[rVV10] ZrWS2Te2 [No. 156], P = 4 GPa: volume = 22.7 Å³ per atom
[DFT-PBEsol] Ru5Pt intermetallic [No. 189] (remark: without LO-TO splitting): highest zone-center phonon frequency = 260 cm⁻¹
[GW (G₀W₀@HSE06)] Cd2P2O7 [No. 12], keeping the Co2P2O7 lattice: calculated smallest direct gap = 7.596 eV
[DFT (r2SCAN)] indium aluminum phosphide In2Al3P5 [No. 119], P = 1 GPa (remark: without LO-TO splitting): highest zone-center phonon frequency = 463 cm⁻¹